DFT results

methylated amorphous SiO2 (a model of SiOCH), with 2.8 Si-CH3 and 1.4 OH per nm², acetone adsorbed, 1.45 nm² cell / transition-state theory on r2SCAN+rVV10 (remark: not checked against measurements; one patch of a glass that a learned potential made; the slab may have a lower form) / Arrhenius desorption activation energy of the intact molecule at 250 °C 0.72 eV / log₁₀ of the Arrhenius prefactor for desorption of the intact molecule, in s⁻¹, at 250 °C 16.8 / log10 of the molecular desorption rate constant in s⁻¹ at 150 °C 8.2 / log10 of the molecular desorption rate constant in s⁻¹ at 250 °C 9.9 / log10 of the molecular desorption rate constant in s⁻¹ at 350 °C 11.0 / log10 of the molecular desorption rate constant in s⁻¹ at 450 °C 11.7
amorphous Si3N4 with 4.3 NH2 and 4.3 NH per nm², tetrakis(dimethylamido)hafnium adsorbed on a full inhibitor layer of HCOOH (bound by HCOOH + NH2* → CHO2* + NH3; 4.3 per nm²), less one molecule per cell,, 1.16 nm² cell / transition-state theory on HSE06-D3(BJ)//r2SCAN+rVV10 (remark: not checked against measurements; one patch of a glass that a learned potential made; the slab has a lower form; with estimated vibrations) / Arrhenius desorption activation energy of the intact molecule at 250 °C 1.08 eV / log10 of the molecular desorption rate constant in s⁻¹ at 150 °C 9.9 / log10 of the molecular desorption rate constant in s⁻¹ at 250 °C 12.4
clean (110) surface of tungsten, NH3 adsorbed on a full inhibitor layer of aniline (bound by aniline → C6H6N* + ½ H2; 2.0 per nm²), A = 1.48 nm² per cell / transition-state theory on r2SCAN+rVV10 (remark: this method missed its lab check on layers' densities and losses; the reference surface relaxed to a lower form) / Arrhenius desorption activation energy of the intact molecule at 250 °C 0.66 eV / log₁₀ of the Arrhenius prefactor for desorption of the intact molecule, in s⁻¹, at 250 °C 16.5 / log10 of the molecular desorption rate constant in s⁻¹ at 150 °C 8.7 / log10 of the molecular desorption rate constant in s⁻¹ at 250 °C 10.2 / log10 of the molecular desorption rate constant in s⁻¹ at 350 °C 11.2 / log10 of the molecular desorption rate constant in s⁻¹ at 450 °C 11.9